With r2SCAN+rVV10, we obtain for a Cl atom (in Cl2Mo; bonded to Mo, and to 3 Ta of the surface) of reacted MoCl5 (split into Cl2Mo (on Ta) and 3 × Cl (on Ta)) on bare θ-TaN(0001), ending in Ta (1.12 nm⁻² coverage) (remark: the surface is metastable, as it has a lower form; other products may be lower) a bond length Cl-Mo of 2.39 Å, a shortest bond length Cl-Ta (to the surface) of 2.50 Å, a longest bond length Cl-Ta (to the surface) of 2.64 Å and a height above the adsorbate-free surface's top heavy atom of 1.9 Å.